DFT results

Crystal & Space group & Method & Lowest ω_opt(Γ) (< 0 if imaginary) [cm^-1] & Lattice thermal conductivity at 300 K, averaged over x, y and z [W/mK] & κ_ph(300 K) perpendicular to the c axis [W/mK] & c-axis phonon thermal conductivity κ_ph at T = 300 K [W/mK] & Lattice thermal conductivity (κ_xx + κ_yy + κ_zz)/3 at 300 K with one isotope per element [W/mK] \\
\hline
tetragonal Ga4PAs3 & P-4m2, #115 & GGA-PBEsol & 67.33 & 31.40 & 33.13 & 27.94 & 31.95 \\